Computed values

When the reaction Ge2H6(g) → GeH3* + GeH3* (dissociative adsorption) at the two atoms of one dimer (bare Si and bare Si) on otherwise H-covered Si(001)-2×1, with one Ge atom just under the site (2.36 nm² cell) is calculated with rev-vdW-DF2//r2SCAN+rVV10 (remark: not checked against measurements), the adsorption energy before reaction (negative if bound) is -0.50 eV and the energy of reaction, from isolated reactants to product is -2.46 eV. We ran HSE06 hybrid DFT on O vacancy with added F near the amorphous SiO$_2$/amorphous InGaZnO$_4$ interface (a-InGaZnO$_4$ side of interface 1, d = 0.8 Å) (remark: one site in one model) and found that its spin-only total magnetic moment of the supercell, charge state +1 is 0.00 Bohr magnetons, its shortest bond distance from the F atom, to a neighbouring Si, charge state +1 is 1.626 Å and its IAO charge on the fluorine atom (q = +1) is -0.52 e. We ran ωB97M-V//r2SCAN+rVV10 on SiH$_4$ adsorbed on a bare amorphous Al$_2$O$_3$ slab (coverage 0.90 per nm², reacted: split into SiH3 (on O) and H (on Al), 1 Si-H bond opened) (remark: not checked against measurements; one small patch, and a learned potential made the glass; other products may be lower) and found that its reaction energy for chemisorption from the gas, with reaction at the surface (negative = exothermic) is -1.47 eV. We ran ωB97M-V//ωB97X-D3(BJ) on the gas-phase dissociative ionization e⁻ + FeF(CO) → Fe(CO) + F⁺ + 2 e⁻ (remark: not checked against measurements; a ground state's spin is unsure) and found that its thermochemical threshold E$_{th}$(0 K) is 23.24 eV. When the reaction [S]* + Mo(CO)6 → [S]Mo(CO)5* + CO at a full inhibitor layer of benzenethiol (bound by PhSH → C6H5* + S* + ½ H2; 2.0 per nm²) on bare Mo(110) (1.54 nm² cell, gas at 10 Pa) is calculated with transition-state theory on optB88-vdW//r2SCAN+rVV10 (remark: not checked against measurements; an unconfirmed saddle; with estimated vibrations), the log₁₀ of the net reaction rate per surface site (s⁻¹) at 150 °C, side reactions ignored is -3.5, the log₁₀ of the net reaction rate per surface site (s⁻¹) at 250 °C, side reactions ignored is -3.5 and the log₁₀ of the net reaction rate per surface site (s⁻¹) at 350 °C, side reactions ignored is -3.5. When Si at the N position (SiN) in cubic boron nitride (charge state -1) is calculated with PBEsol (partly with r2SCAN force constants) + T-matrix (remark: not checked against measurements; the defect's scattering is probably a little low; a weak resonance can come from the cell's size), the ν$_{res}$ for phonon scattering is 12 THz. We ran LAK on r2SCAN geometries on an O atom (bonded to 3 In and 1 Ga at 1.96 to 2.33 Å) in a-In-Ga-O (cation ratio In:Ga = 3:1) (undefected host, quenched structure no. 2) (remark: such values missed their lab check; a learned potential made the glass) and found that its ¹⁷O C_Q is 2.59 MHz. When the cleavage of the Si–O bond by aqueous OH⁻ in the SiF$_3$-OSi(OH)$_2$F cluster model of SiO$_2$ (microsolvated by 3 extra waters, 1 mol/L etchant, associative route) is calculated with ωB97M-V/C-PCM//B3LYP-D4 (remark: this method missed its lab check), the Gibbs energy of activation at 25 °C taken as the largest increase from the reactants or any preceding minimum is 79.0 kJ mol⁻¹ and the lg(k/s⁻¹) per bond from Eyring theory at 25 °C and c(etchant) = 1 mol/L is -1.0. When the band of the Si-H stretch of SiH bonded to two Cl and Si (one mode per cell) at the reacting site after the step SiH2Cl2(g) → SiHCl2* + H* (at the two atoms of one dimer (bare Si and bare Si)) on clean Si0.75Ge0.25(001)-2×1 (supercell cross-section 2.4 nm²) is calculated with r2SCAN+rVV10 (remark: not checked against measurements; this method's intensities are noisy on Si and Ge, and weak ones by twofold or more; the product may have lower forms), the IR intensity per cell with the field normal to the surface is 0.7 km/mol. When the gas-phase reaction Y(OiPr)3 → Y(OH)(OiPr)2 + propene is calculated with ωB97M-V//PBE0-D3(BJ) (remark: not checked against measurements), the molar enthalpy of reaction, Δ_rH_m, at 298 K is 61.7 kJ mol⁻¹, the ΔG (298 K, 1 bar) is 11 kJ mol⁻¹, the ΔG (500 K, 1 bar) is -27 kJ mol⁻¹ and the ΔG (700 K, 1 bar) is -64 kJ mol⁻¹. We ran HSE06-D3//r2SCAN+rVV10 on SiMe2(NMe2)2 adsorbed on amorphous SiO2 with 4.1 OH per nm² (molecular adsorption, coverage 0.69 nm⁻²) (remark: the same calculation in r2SCAN+rVV10 missed its lab check; one small patch, and a learned potential made the glass; the surface is metastable, as it has a lower form) and found that its adsorption energy, negative when adsorption is favourable is -1.28 eV. We ran ωB97M(2)//PBE0-D3(BJ) on the gas-phase reaction Ta2Br10 → 2 TaBr5 (remark: not checked against measurements) and found that its ΔH$_d$ at 298 K (dissociation) is 74.5 kJ mol⁻¹. When fluorine incorporated in place of oxygen in an amorphous oxide of In, Ga and Zn in the atomic ratio 5:1:3 (O site, original bond lengths Zn–O 1.99 Å, In–O 2.08 Å, Zn–O 2.12 Å, In–O 2.19 Å) is calculated with HSE06 (relaxed in HSE06) (remark: a learned potential made the glass; not checked against measurements; one site in one model; may include the glass's own relaxation), the transition level ε(+1/-1) measured down from the CBM is -0.74 eV. We ran detailed balance with unit sticking on rev-vdW-DF2 on HCHO adsorbed on Si-terminated CoSi2(111) (remark: this method missed its lab check on binding energies) and found that its log10(k$_d$/s⁻¹) for desorption at 200 °C is 5.4, its log10(k$_d$/s⁻¹) for desorption at 300 °C is 7.5 and its log10(k$_d$/s⁻¹) for desorption at 400 °C is 8.9. When an interstitial F atom (F$_{i}$) in As$_2$Se$_3$ (diarsenic triselenide) [#12] is calculated with r2SCAN+rVV10 with HSE06 band edges (remark: a lower state may be missing; this method missed its lab check), the highest thermodynamically stable charge state is 1 e and the lowest stable defect charge state is -1 e. We ran r2SCAN meta-GGA on an In atom (neighbours O at 2.03, 2.10, 2.12 and 2.15 Å; nearest metal In at 3.04 Å; 2.24 Å from the defect) at an O vacancy (charge +1; the missing O was bonded to 4 In; nearest metals In at 1.8 Å, In at 2.1 Å, In at 2.2 Å, In at 2.6 Å and In at 3.6 Å) in amorphous mixed oxide of indium, gallium and zinc in the atomic proportions 4:1:1 (remark: a learned potential made the glass; this form is never the stable one in HSE06) and found that its site-projected s spin magnetisation (PAW sphere) is 0.005 electrons, its l = 1 projected spin population in the atom's PAW augmentation sphere is 0.006 electrons and its net spin of d character in the atom's projector augmented-wave sphere is 0.004 electrons.